B3LYP-D4/C-PCM gives the first transition state in the aqueous cleavage of the In-As bond of In(OH)2(H2O)-AsH2 (a cluster model of InAs) by water (1 further explicit water, in pure water, hydrolysis; at this point: 3 H transfers) an interatomic distance r(In-As) for the bond to the departing group of 2.605 angstrom and an imaginary frequency (absolute value) of 1070 cm^-1.